formula	symmetry	system	theory	remark	result
Zn5Se4S	R3m	300 K	DFT (r2SCAN)	-	frequency below which heat is carried in 100 nm grains (50%) 62 cm-1; frequency below which heat is carried in 100 nm grains (90%) 121 cm-1
Ba3Sr3Sb2N2	P6_3/mmc	-	r2SCAN + SOC	The undoped crystal's own electrons and holes change the coefficient by 10 μV/K or more up to 10¹⁸ per cm³ at 900 K, and the second set's often at heavier doping and lower temperature too. Those values hang on the gap, and on giving electrons and holes the same relaxation time. r2SCAN usually makes a gap too narrow. HSE06 gives these bands a gap of 1.25 eV	undoped Seebeck coefficient with scattering by density of states (600 K) 537 μV/K; undoped Seebeck coefficient with scattering by density of states (900 K) 308 μV/K